compound, system, method, "shortest C-Ru distance (adsorbate C, surface Ru) [Å]", longest carbon-carbon bond length in the adsorbate [Å], C-H bond length of the adsorbed species [Å]
CH3CC adsorbed on CN-precovered Ru(0001) with 2.0 CN per nm², surface cell area 1.02 nm², rev-vdW-DF2, 1.97, 1.50, 1.10